Simulation summary

Task: estimate the r2SCAN meta-GGA result for the triclinic InIrP$_{4}$Si$_{3}$(010) surface (space group P1, #1).
Answer: E$_{surf}$ 1.15 J/m^2

Task: estimate the r2SCAN+rVV10 result for the rhombohedral Al$_{2}$S$_{3}$(0001) surface (space group R3m, #160) (remark: may be polar).
Answer: E$_{surf}$ 0.29 J/m^2

Task: estimate the r2SCAN meta-GGA result for the (10-1) surface of KNaLa2V2O8 (space group P21/m) (remark: perhaps lowered by a distortion).
Answer: E$_{surf}$ 0.65 J/m^2

Task: estimate the r2SCAN meta-GGA result for the (021) surface of Ta3MoNi2 (space group Fmm2) (no spin).
Answer: E$_{surf}$ 3.07 J/m^2

Task: estimate the r2SCAN meta-GGA result for the (120) surface of Fe9Ga (space group P4/m).
Answer: E$_{surf}$ 2.35 J/m^2

Q: What does r2SCAN meta-GGA give for the monoclinic BiNaO$_{5}$Si(001) surface (space group C2/c, #15) (remark: may be polar)?
A: The E$_{surf}$ is 1.00 J/m^2.

Q: What does r2SCAN meta-GGA give for the monoclinic Cu$_{16}$Ge$_{6}$NiZn(001) surface (space group Pm, #6) (no spin)?
A: The E$_{surf}$ is 1.05 J/m^2.

Task: estimate the r2SCAN+rVV10 result for the (010) surface of Cu2HgZn5Al2Te10 (space group C2).
Answer: E$_{surf}$ 0.45 J/m^2

Task: estimate the r2SCAN+rVV10 result for the trigonal Ca$_{2}$SnTe$_{3}$(01-12) surface (space group P-3m1, #164).
Answer: E$_{surf}$ 0.40 J/m^2

Q: What does r2SCAN+rVV10 give for the rhombohedral Ag$_{3}$S$_{6}$Sb$_{2}$Sc(11-23) surface (space group R3, #146)?
A: The E$_{surf}$ is 0.43 J/m^2.

Task: estimate the r2SCAN meta-GGA result for the trigonal As$_{2}$Cu$_{2}$Th(01-13) surface (space group P-3m1, #164).
Answer: E$_{surf}$ 0.65 J/m^2

Q: What does r2SCAN meta-GGA give for the (001) surface of CaCu2GeS4 (space group I-42m)?
A: The E$_{surf}$ is 0.33 J/m^2.